First-principles data

With PBEsol+DMFT, we obtain for a film, in (0001) orientation, of CoNi3Cu2 (about 12 Å thick, with Pt for the outermost Ni) a largest lasting moment of a d shell in the paramagnet of 1.400 μB, a largest instantaneous moment of a d shell of 1.783 μB and a mass enhancement of the quasiparticles of 2.946. Calculations on the (10-10) surface of Hf2Fe3Sn (P63/mmc) (4.4 Å film) with PET-OMat-S (machine-learned potential) yield a surface energy of 2.18 J/m2. Calculations on cubic Mn3CoSi (P213) with DFT (r2SCAN) (remark: doubtful) yield a lowest optical phonon at the zone centre (negative if imaginary) of 111.5 cm⁻¹. Calculations on a (010) slab of orthorhombic Pb4CdS5 (Immm) (11.7 Å film) with DFT (r2SCAN) yield an electron affinity of 3.00 eV. With PET-OMat-S (machine-learned potential), we obtain for Sn substituting for Bi in LiRuBi2O6 (P21/c) (1 in 8) (remark: not the ground state) a substitution energy of -0.46 eV. Calculations on a N atom occupying a C lattice site in hexagonal Ti3PtC2 (P63/mmc) (1 in 16) with r²SCAN+D3(BJ)+SOC (remark: doubtful: it includes the strain energy of another functional's geometry) yield a substitution energy of -2.11 eV. With DFT (r2SCAN), we obtain for a neutral Ag-site vacancy in tetragonal ScPd9Ag2 (P4/mmm) (24-atom cell, from the pure elements) a defect formation energy of 1.48 eV. With DFT (PBEsol), we obtain for orthorhombic WV2IrO8 (Imm2) a lattice constant a of 6.564 Å, a lattice constant b of 6.628 Å, a lattice constant c of 5.675 Å, a density of 8.151 g/cm³, a mean distance to the nearest neighbour of 1.915 Å and a shortest distance between two atoms of 1.843 Å. Calculations on a (11-20) slab of hexagonal InGa4Bi (P6/mmm) (11.8 Å film) with PBEsol+D3 (remark: doubtful) yield a density of states within about 0.2 eV of the Fermi level of 0.476 states/eV per atom. Calculations on tetragonal BaIr4Ge6 (I-42m) with r²SCAN+rVV10+SOC yield an energy of formation of -0.39 eV/atom. Calculations on a (100) slab of tetragonal Ag2Al (P4/nmm) (7.1 Å film) with r²SCAN+SOC yield a surface energy of 1.05 J/m2. Calculations on a (100) slab of tetragonal Ti2RhSi2 (P4/mbm) (9.1 Å film) with hybrid DFT (HSE06) yield a density of states within about 0.2 eV of the Fermi level of 0.375 states/eV per atom.